DFT results

When Y8RuGa2 [C2/m] is calculated with r2SCAN, the nearest neighbours (Y–Ru) is 2.87 Å and the nearest neighbours (Y–Ga) is 2.94 Å.
When tetragonal ordered Mg2.5Zn0.5RhIn [P4/mbm, no. 127] is calculated with r2SCAN, the interband ε2 (0.5 eV) is 96, the interband ε2 (0.75 eV) is 49, the interband ε2 (1 eV) is 40, the interband ε2 (1.25 eV) is 33, the interband ε2 (1.5 eV) is 24 and the interband ε2 (2 eV) is 18.
When CsPbCrCl6 [P312] is calculated with r2SCAN+U+rVV10, the hole mass (in the ab plane) is 46 m_e.
We ran r2SCAN on Ti3WAl2 [P4/mmm] and found that its bulk modulus is 141 GPa.